Calculated properties

## half-Heusler HfIrBi
DFT (LDA) results
shear modulus (Hill average): 62.78 GPa
Young's modulus (Hill average): 166.7 GPa
elastic constant C11: 245.6 GPa
elastic constant C12: 119.1 GPa
elastic constant C44: 62.46 GPa
Poisson's ratio (Hill average): 0.328

## ZrRu₄Zn₂Ge [P4/mmm]
AM05 results
formation energy: -0.25 eV/atom

## HfThCl₈ [I4̄m2]
DFT-r2SCAN results
lowest optical phonon at the zone centre (negative if imaginary): 33.26 cm⁻¹

## Ti₃Li [P4/mmm]
DFT-PBEsol results
formation energy: 0.16 eV/atom

## TiCr₂ [Fd3̄m], uniaxial [111] strain of -0.5%
PET-OMat-S (machine-learned potential) results
remark: without LO-TO splitting
highest zone-center phonon: 415 cm-1

## WRuSi2 [P-6m2]
DFT-r2SCAN results
volume: 14.4 Å³/atom

## MgSn₂ZnSe₄ [P4̄2m]
PET-OMat-S (machine-learned potential) results
remark: doubtful: the cell is unstable against strain in DFT
elastic constant C11: 39.19 GPa
elastic constant C12: 32.88 GPa
elastic constant C13: 35.12 GPa
elastic constant C33: 54.39 GPa
elastic constant C44: -31.53 GPa

## Sn₂Ge₃ [C2/m]
DFT-PBEsol results
formation energy: 0.04 eV/atom

## CoAuAg₂ [R3m]
DFT-PBEsol results
formation energy: 0.22 eV/atom

## Sc₂InAlN₄ [Pm]
DFT-HSE06 results
volume: 13.4 Å³/atom

## MgCd2ZnTe4 [R3m]
DFT-r2SCAN results
remark: without LO-TO splitting
highest zone-center phonon: 268 cm-1

## Ti₄C [I4₁/amd], lattice fixed to that of V₄C
DFT-r2SCAN results
density of states within about 0.2 eV of the Fermi level: 0.829 states/eV per atom